First-principles data

Task: estimate the DFT (r2SCAN) result for interstitial C paired with Al substituting for Ir in Ir in Fm-3m (separated by 3.40 Å, 3 host atoms adjacent to both, 6 Ir around C, 108-site supercell).
Answer: closest C-Ir contact 2.03 Å

Q: What does DFT (PBEsol) give for amorphous Mo30Si45O25 (melt-quenched) (remark: its elements have begun to separate, so it may depend on the cell's size; a learned potential made the glass)?
A: The DOS at the Fermi level is 0.34 states/(eV atom).

Task: estimate the optB88-vdW//rev-vdW-DF2 result for C2H6 on Rh(111) (remark: the same calculation in rev-vdW-DF2 missed its lab check).
Answer: energy of adsorption (negative = exothermic) -0.35 eV and formation energy with CH4(g) and H2(g) as reference states 0.36 eV

Task: estimate the PBEsol ΔSCF on r2SCAN+rVV10 geometries result for a surface Al atom (bonded to 3 O, and to F of the adsorbate; 0.3 Å above the adsorbate-free surface's top heavy atom) beside intact adsorbed SiF4 on clean α-Al2O3(0001) (adsorbed at an areal density of 0.73/nm²) (remark: its lab check passed, but had no case like this; partly dissociated, with a bond stretched by over 18%; a bond of the surface opens).
Answer: Al 2p3/2 chemical shift referenced to the substrate's own Al 2p3/2 line 0.41 eV

Task: estimate the PBEsol ΔSCF on r2SCAN+rVV10 geometries result for an N atom (in C6H17HfN2; bonded to 2 C and Hf, and to Hf of the surface) of the adsorbed product of the step O-Hf(NEtMe)3* → O-HfH(NEtMe)2* + MeN=CHMe (earlier: Hf(NEtMe)4 binds at O-H and loses NEtMe as HNEtMe) on HfO2(-111) (monoclinic, hydroxylated, 2.3 terminal OH nm⁻² + 2.3 bridging OH nm⁻²) (adsorbed at an areal density of 0.76/nm²) (remark: not checked against measurements; the product may have lower forms).
Answer: N 1s binding energy shift vs. N bound to 2 C and Hf in gaseous TEMAH 0.17 eV

Task: estimate the rev-vdW-DF2 result for CH3CH2CHC on Mo(110) (remark: this method missed its lab check; some starts fell apart, so it may be short-lived).
Answer: formation energy with CH4(g) and H2(g) as reference states 2.25 eV

Q: What does HSE06 on r2SCAN geometries give for an O atom (bonded to 2 In and 1 Ga; to 2 In, 1 Ga and 1 Zn without the defect; 1.57 Å from the defect) at interstitial H (charge +1; as a hydroxyl; nearest metals Zn at 2.2 Å, Ga at 2.5 Å, In at 2.7 Å, In at 2.7 Å and In at 2.7 Å) in amorphous oxide with a metal composition of In:Ga:Zn = 5:1:3 (remark: such values missed their lab check; a learned potential made the glass; the structure isn't a minimum in HSE06)?
A: The electric quadrupole coupling constant C_Q of the O-17 nucleus is 3.81 MHz.

Q: What does r2SCAN+rVV10//rev-vdW-DF2 give for the reaction Mo(OH)* → Mo* + OH* on Si-terminated Mo5Si3(110) (remark: the same calculation in rev-vdW-DF2 missed its lab check; an earlier saddle may be higher)?
A: The activation energy from the adsorbed reactant is 0.93 eV.